| Formula | Symmetry | Case | Functional | Result |
|---|---|---|---|---|
| Al8Mo2W | C2/m, monoclinic | Ga dopant on an Al site (next to 8 Al, 3 Mo and 1 W), on 1 of 24 sublattice sites | HSE06 | density of states within about 0.4 eV of the Fermi level 0.100 states/eV per atom |
| lutetium sesquitelluride | R-3, rhombohedral | (11-20)-oriented surface, 3.7 Å thick film | HSE06 | ionization energy 5.38 eV |